ordered Ga₀.₅Al₀.₅Sb (No. 115) (-3% biaxial strain in the (001) plane, other dimensions held) was studied in PET-OMAD-S (machine-learned potential), where its lowest zone-center optical phonon frequency (negative if imaginary) equals 50.48 cm⁻¹. Within PBE, CdLi₂S₄Si (No. 82) is found to have a lowest zone-center optical phonon frequency (negative if imaginary) of 87.82 cm⁻¹ and an ε∞ (isotropic average) of 4.625. Within PET-OMat-S (machine-learned potential), beta-plumbic oxide (No. 136) (-0.8% uniaxial strain along [110]) is found to have a lowest zone-center optical phonon frequency (negative if imaginary) of -132.0 cm⁻¹. ordered Hg₀.₄Cd₀.₆S₀.₈Se₀.₂ (No. 160) was studied in Stillinger-Weber (force field), where its lowest zone-center optical phonon frequency (negative if imaginary) equals 38.47 cm⁻¹.